First-principles data

| formula | system | functional | remark | result |
|---|---|---|---|---|
| amorphous In-Zn mixed oxide with a molar In-to-Zn ratio of 2:1 | Zn atom (bonded to 4 O at 1.94 to 2.00 Å), quenched, defect-free, sample ID 7 | HSE06 on r2SCAN geometries | such values missed their lab check; a learned potential made the glass; the sign means little, as η is near 1 | ⁶⁷Zn quadrupole coupling C_Q (eQV_zz/h) 16.5 MHz |
| amorphous Ga-Zn mixed oxide with a molar Ga-to-Zn ratio of 1:2 | Zn atom (bonded to 4 O; 2.90 Å from the defect) at an O vacancy (charge 0; the missing O was bonded to 2 Ga and 2 Zn; nearest metals Ga at 1.5 Å, Zn at 1.5 Å, Ga at 1.9 Å, Zn at 2.9 Å and Ga at 3.5 Å) | LAK on r2SCAN geometries | such values missed their lab check; a learned potential made the glass | ⁶⁷Zn quadrupole coupling C_Q (eQV_zz/h) 33.7 MHz |
| amorphous Ga-Zn mixed oxide with a molar Ga-to-Zn ratio of 2:1 | Zn atom (bonded to 3 O at 1.85 to 1.93 Å), quenched, defect-free, sample ID 8 | DFT (r2SCAN) | such values missed their lab check; a learned potential made the glass | ⁶⁷Zn quadrupole coupling C_Q (eQV_zz/h) 47.4 MHz; quadrupolar asymmetry 0.65 |
| amorphous In-Ga-Zn oxide (In:Ga:Zn = 5:1:6) | Zn atom (bonded to 4 O; 2.70 Å from the defect) at two interstitial H from a split H2 (charge 0; as one H on metal and a hydroxyl; the metals nearest to either H are Zn at 1.7 Å, Zn at 1.8 Å, In at 2.7 Å, Zn at 2.7 Å and Zn at 2.7 Å) | LAK on r2SCAN geometries | such values missed their lab check; a learned potential made the glass | ⁶⁷Zn quadrupole coupling C_Q (eQV_zz/h) 19.9 MHz |